r2SCAN with HSE06 band edges run on PdLa2BaO5 in P4/mbm, no. 127, potassium replacing barium (K_Ba) (remark: further charges may be stable) finished: E_ZPL (electron capture, initial charge 0) = 3.62 eV, lattice reorganization energy λ (e⁻ capture, initial q = 0) = 0.71 eV, mean phonon energy Eph for capture of an electron by the 0 charge state = 66 meV, HR factor S, lower limit (e⁻ capture, charge state 0) = 10.9, classical electron capture barrier ΔEb (initial charge 0) = 2.96 eV, luminescence band maximum for radiative capture of an electron by the defect with charge 0 = 2.91 eV